DFT results

CeSe₂Br₂ (C2/m, #12) was studied in r2SCAN+rVV10, where its calculated least direct gap equals 0.61 eV.